Calculated properties

At the r²SCAN level, CrHfN<sub>2</sub> [R-3m, no. 166] shows an interband contribution to ε<sub>2</sub> at 3 eV of 5.3 and an interband contribution to ε<sub>2</sub> at 5 eV of 7.7. According to r²SCAN, Ag<sub>7</sub>Ga<sub>2</sub> [P-31m, no. 162] has an interband contribution to ε<sub>2</sub> at 0.5 eV of 78, an interband contribution to ε<sub>2</sub> at 0.75 eV of 46, an interband contribution to ε<sub>2</sub> at 1 eV of 32, an interband contribution to ε<sub>2</sub> at 1.25 eV of 28, an interband contribution to ε<sub>2</sub> at 1.5 eV of 26 and an interband contribution to ε<sub>2</sub> at 2 eV of 11. At the r²SCAN level, Ta<sub>4</sub>WRh [P4/mmm, no. 123] shows an interband contribution to ε<sub>2</sub> at 0.5 eV of 63, an interband contribution to ε<sub>2</sub> at 0.75 eV of 61, an interband contribution to ε<sub>2</sub> at 1 eV of 46, an interband contribution to ε<sub>2</sub> at 1.25 eV of 43, an interband contribution to ε<sub>2</sub> at 1.5 eV of 35 and an interband contribution to ε<sub>2</sub> at 2 eV of 26. According to r2SCAN+rVV10, Eu<sub>2</sub>SnS<sub>4</sub> [Pbam, no. 55] has an interband contribution to ε<sub>2</sub> at 0.5 eV of 24, an interband contribution to ε<sub>2</sub> at 0.75 eV of 8.7, an interband contribution to ε<sub>2</sub> at 1 eV of 2.9, an interband contribution to ε<sub>2</sub> at 1.25 eV of 0.67, an interband contribution to ε<sub>2</sub> at 1.5 eV of 0.65 and an interband contribution to ε<sub>2</sub> at 2 eV of 1.3. According to r²SCAN, SrLaRh<sub>2</sub>Ga<sub>4</sub> [Amm2, no. 38] has an interband contribution to ε<sub>2</sub> at 3 eV of 11 and an interband contribution to ε<sub>2</sub> at 5 eV of 6.0. According to r²SCAN, CaLa<sub>2</sub>YS<sub>4</sub> [P2/m, no. 10] has an interband contribution to ε<sub>2</sub> at 3 eV of 1.3 and an interband contribution to ε<sub>2</sub> at 5 eV of 4.2. According to r²SCAN, MgAuZn [I4mm, no. 107] has an interband contribution to ε<sub>2</sub> at 3 eV of 15 and an interband contribution to ε<sub>2</sub> at 5 eV of 3.5. According to r²SCAN, FeRh<sub>4</sub>Ge<sub>2</sub> [R-3m, no. 166] has an interband contribution to ε<sub>2</sub> at 3 eV of 17 and an interband contribution to ε<sub>2</sub> at 5 eV of 7.7. According to r²SCAN, Sc<sub>2</sub>RuPt [P4/mmm, no. 123] has an interband contribution to ε<sub>2</sub> at 0.5 eV of 67, an interband contribution to ε<sub>2</sub> at 0.75 eV of 65, an interband contribution to ε<sub>2</sub> at 1 eV of 49, an interband contribution to ε<sub>2</sub> at 1.25 eV of 33, an interband contribution to ε<sub>2</sub> at 1.5 eV of 26 and an interband contribution to ε<sub>2</sub> at 2 eV of 15. At the r²SCAN level, Y<sub>3</sub>RhAg<sub>2</sub> [P-3m1, no. 164] shows an interband contribution to ε<sub>2</sub> at 3 eV of 8.2 and an interband contribution to ε<sub>2</sub> at 5 eV of 8.8. At the r²SCAN level, BaRh<sub>2</sub>Zn<sub>2</sub> [I4/mmm, no. 139] shows an interband contribution to ε<sub>2</sub> at 0.5 eV of 24, an interband contribution to ε<sub>2</sub> at 0.75 eV of 28, an interband contribution to ε<sub>2</sub> at 1 eV of 32, an interband contribution to ε<sub>2</sub> at 1.25 eV of 24, an interband contribution to ε<sub>2</sub> at 1.5 eV of 15 and an interband contribution to ε<sub>2</sub> at 2 eV of 17. At the r²SCAN level, Y2MgHfN [P4/mmm] shows an interband contribution to ε<sub>2</sub> at 3 eV of 13 and an interband contribution to ε<sub>2</sub> at 5 eV of 4.3. According to r²SCAN, CaCrIn5 [P4/mmm] has an interband contribution to ε<sub>2</sub> at 0.5 eV of 67, an interband contribution to ε<sub>2</sub> at 0.75 eV of 63, an interband contribution to ε<sub>2</sub> at 1 eV of 56, an interband contribution to ε<sub>2</sub> at 1.25 eV of 39, an interband contribution to ε<sub>2</sub> at 1.5 eV of 31 and an interband contribution to ε<sub>2</sub> at 2 eV of 24. According to r²SCAN, Ni2AuGa2 [P4/mbm] has an interband contribution to ε<sub>2</sub> at 3 eV of 13 and an interband contribution to ε<sub>2</sub> at 5 eV of 11. According to r²SCAN, GaSn<sub>2</sub> [C2/m, no. 12] has an interband contribution to ε<sub>2</sub> at 3 eV of 9.7 and an interband contribution to ε<sub>2</sub> at 5 eV of 1.8. According to r²SCAN, Sc<sub>3</sub>RuRh<sub>2</sub> [P4/mmm, no. 123] has an interband contribution to ε<sub>2</sub> at 3 eV of 10 and an interband contribution to ε<sub>2</sub> at 5 eV of 14. According to r²SCAN, CaPtCuSi2 [I-4m2] has an interband contribution to ε<sub>2</sub> at 3 eV of 9.4 and an interband contribution to ε<sub>2</sub> at 5 eV of 6.6. At the r²SCAN level, NdAuAl [Pnma, no. 62] shows an interband contribution to ε<sub>2</sub> at 3 eV of 9.2 and an interband contribution to ε<sub>2</sub> at 5 eV of 7.9. According to r²SCAN, Sc5Ir2Ga5 [Immm] has an interband contribution to ε<sub>2</sub> at 0.5 eV of 40, an interband contribution to ε<sub>2</sub> at 0.75 eV of 27, an interband contribution to ε<sub>2</sub> at 1 eV of 31, an interband contribution to ε<sub>2</sub> at 1.25 eV of 26, an interband contribution to ε<sub>2</sub> at 1.5 eV of 26 and an interband contribution to ε<sub>2</sub> at 2 eV of 19. According to r²SCAN, Mg<sub>3</sub>ZnGa<sub>3</sub>Ge<sub>2</sub> [P-62m, no. 189] has an interband contribution to ε<sub>2</sub> at 0.5 eV of 45, an interband contribution to ε<sub>2</sub> at 0.75 eV of 25, an interband contribution to ε<sub>2</sub> at 1 eV of 29, an interband contribution to ε<sub>2</sub> at 1.25 eV of 36, an interband contribution to ε<sub>2</sub> at 1.5 eV of 35 and an interband contribution to ε<sub>2</sub> at 2 eV of 45. At the r²SCAN level, BaLaZn<sub>2</sub> [P4/mmm, no. 123] shows an interband contribution to ε<sub>2</sub> at 0.5 eV of 44, an interband contribution to ε<sub>2</sub> at 0.75 eV of 38, an interband contribution to ε<sub>2</sub> at 1 eV of 27, an interband contribution to ε<sub>2</sub> at 1.25 eV of 20, an interband contribution to ε<sub>2</sub> at 1.5 eV of 19 and an interband contribution to ε<sub>2</sub> at 2 eV of 18. According to r²SCAN, Sc<sub>2</sub>MgCu<sub>2</sub>Au<sub>2</sub>Al [P-4m2, no. 115] has an interband contribution to ε<sub>2</sub> at 0.5 eV of 51, an interband contribution to ε<sub>2</sub> at 0.75 eV of 52, an interband contribution to ε<sub>2</sub> at 1 eV of 39, an interband contribution to ε<sub>2</sub> at 1.25 eV of 24, an interband contribution to ε<sub>2</sub> at 1.5 eV of 16 and an interband contribution to ε<sub>2</sub> at 2 eV of 8.8. At the r²SCAN level, Hf<sub>3</sub>ZrAl<sub>2</sub> [Fmm2, no. 42] shows an interband contribution to ε<sub>2</sub> at 3 eV of 12 and an interband contribution to ε<sub>2</sub> at 5 eV of 7.7. At the r²SCAN level, Ti<sub>4</sub>Mo<sub>3</sub>Ni [Pmmm, no. 47] shows an interband contribution to ε<sub>2</sub> at 0.5 eV of 119, an interband contribution to ε<sub>2</sub> at 0.75 eV of 69, an interband contribution to ε<sub>2</sub> at 1 eV of 53, an interband contribution to ε<sub>2</sub> at 1.25 eV of 34, an interband contribution to ε<sub>2</sub> at 1.5 eV of 23 and an interband contribution to ε<sub>2</sub> at 2 eV of 21. At the r²SCAN level, SmAg2Si2 [I4/mmm] shows an interband contribution to ε<sub>2</sub> at 0.5 eV of 26, an interband contribution to ε<sub>2</sub> at 0.75 eV of 34, an interband contribution to ε<sub>2</sub> at 1 eV of 27, an interband contribution to ε<sub>2</sub> at 1.25 eV of 20, an interband contribution to ε<sub>2</sub> at 1.5 eV of 19 and an interband contribution to ε<sub>2</sub> at 2 eV of 14. At the r²SCAN level, PbNbS2 [P63/mmc] shows an interband contribution to ε<sub>2</sub> at 3 eV of 11 and an interband contribution to ε<sub>2</sub> at 5 eV of 13. According to r²SCAN, Y<sub>3</sub>SnS<sub>2</sub> [P-3m1, no. 164] has an interband contribution to ε<sub>2</sub> at 3 eV of 5.7 and an interband contribution to ε<sub>2</sub> at 5 eV of 5.6. At the r²SCAN level, MgCu<sub>2</sub>Zn<sub>10</sub> [Fmmm, no. 69] shows an interband contribution to ε<sub>2</sub> at 3 eV of 11 and an interband contribution to ε<sub>2</sub> at 5 eV of 3.1. At the r²SCAN level, YPt<sub>6</sub>Cu [P4/mmm, no. 123] shows an interband contribution to ε<sub>2</sub> at 3 eV of 14 and an interband contribution to ε<sub>2</sub> at 5 eV of 8.5. According to r2SCAN+rVV10, BaPdBr<sub>5</sub> [C2/c, no. 15] has an interband contribution to ε<sub>2</sub> at 0.5 eV of 0.81, an interband contribution to ε<sub>2</sub> at 0.75 eV of 1.6, an interband contribution to ε<sub>2</sub> at 1 eV of 1.5, an interband contribution to ε<sub>2</sub> at 1.25 eV of 1.6, an interband contribution to ε<sub>2</sub> at 1.5 eV of 2.2 and an interband contribution to ε<sub>2</sub> at 2 eV of 3.7. At the r²SCAN level, Ca<sub>2</sub>PdGa<sub>6</sub> [C2/m, no. 12] shows an interband contribution to ε<sub>2</sub> at 3 eV of 14 and an interband contribution to ε<sub>2</sub> at 5 eV of 5.9. At the r2SCAN+rVV10 level, La3Te2S2 [C2/m] shows an interband contribution to ε<sub>2</sub> at 0.5 eV of 10, an interband contribution to ε<sub>2</sub> at 0.75 eV of 3.6, an interband contribution to ε<sub>2</sub> at 1 eV of 2.6, an interband contribution to ε<sub>2</sub> at 1.25 eV of 1.5, an interband contribution to ε<sub>2</sub> at 1.5 eV of 1.6 and an interband contribution to ε<sub>2</sub> at 2 eV of 1.9.